Benchmark for Ba6Ge25 clathrate

### Debye temperature
| source | value | notes |
|---|---|---|
| experiment | 250 K | type-IX clathrate, calorimetric, heat capacity |
| experiment | 310 K | type-IX clathrate, calorimetric, heat capacity |
| experiment | 240 K | type-IX clathrate, heat capacity |
| revPBE+D3 | 236 K | calculated |
| BLYP | 187 K | calculated |
| RPBE | 202 K | calculated |
| PBE | 216 K | calculated |
| r²SCAN+D3 | 248 K | calculated |
| PBEsol | 243 K | calculated |
| r²SCAN+rVV10 | 250 K | calculated |
| revPBE | 205 K | calculated |
| PBE+D3 | 233 K | calculated |
| r2SCAN | 236 K | calculated |

### Lattice constant a
| source | value | notes |
|---|---|---|
| experiment | 14.563 Å | 298 K, XRD |
| PBE+D3 | 14.56 Å | calculated |
| revPBE | 14.93 Å | calculated |
| HSE06 | 14.64 Å | calculated |
| PBE | 14.79 Å | calculated |
| BLYP | 15.24 Å | calculated |
| LDA | 14.34 Å | calculated |
| RPBE | 14.99 Å | calculated |
| r2SCAN | 14.65 Å | calculated |
| r²SCAN0 | 14.56 Å | calculated |
| B3LYP | 15.06 Å | calculated |
| PBE0 | 14.63 Å | calculated |
| PBEsol | 14.49 Å | calculated |
| HSE06+D3 | 14.36 Å | calculated |
| r²SCAN+D4 | 14.6 Å | calculated |